Calculated properties

aqueous equilibrium [TaO(OH)4(H2O)]⁻ + C6H8O7 ⇌ [Ta(C6H5O7)(OH)3]⁻ + 3 H2O, ligand, in any protonation state: citrate by PBE0-D3(BJ)/SMD//B3LYP-D4 with no outer waters (remark: not checked against measurements, and ωB97M-V/SMD's mean absolute error on binding constants is 8.1 log units) => log K at 25 °C 22.3